DFT results

According to PBEsol, Sr<sub>2</sub>H<sub>2</sub>ClBr (No. 99) (at 12 GPa) has a static k value of 7.
According to PBEsol, CSiO<sub>4</sub> (No. 216) has a static k value of 5.
According to PBEsol, KInSe<sub>2</sub> (No. 115) (remark: doubtful) has a static k value of 8.
According to PBE, SnGeSe4 (I-4) (-0.75% biaxial strain in the (001) plane) has a static k value of 11.